Calculated properties

Y5NbWO12 (C2) was studied in DFT-r2SCAN, where its density equals 5.99 g/cm3, its ΔE vs. competing phases equals 22 meV/atom and its cohesive energy equals 7.13 eV/atom.
Within DFT-HSE06, Cs20Li2Ag8BiTa9Te40 (F222) is found to have a computed band gap with SOC of 1.00 eV.
Within DFT-r2SCAN, the (001) facet of SrIr2Si2 (P4/nmm) is found to have a specific surface energy of 1.22 J/m2.
The (100) facet of CoTe3 (Im-3) (slab: large) was studied in learned potential, on a structure that it relaxed and DFT didn't, where its machine-learning force field (MLFF) adsorption energy ΔE_ads of H at a geometry relaxed only with the MLFF equals 0.29 eV, its machine-learning force field (MLFF) adsorption energy ΔE_ads of S at a geometry relaxed only with the MLFF equals 0.15 eV and its hydrogen adsorption energy minus sulfur adsorption energy from a machine-learning force field (MLFF), on an MLFF-optimised structure not optimised by DFT equals 0.14 eV.
Within r²SCAN+rVV10, Ca3PbS4 (I4132) is found to have a ΔHf of -2.02 eV/atom.
Within DFT-r2SCAN, the (11-23) facet of PbCoMnF6 (R3) is found to have a specific surface energy of 0.46 J/m2.
Sr3Y8CrF32 (P1) was studied in r²SCAN0, where its V/N equals 13.0 Å3/atom.
Ca3Mg3TlIn2Si3SbAs2 (P31m) was studied in DFT-r2SCAN, where its density equals 4.38 g/cm3, its ΔE vs. competing phases equals 119 meV/atom and its cohesive energy equals 3.27 eV/atom.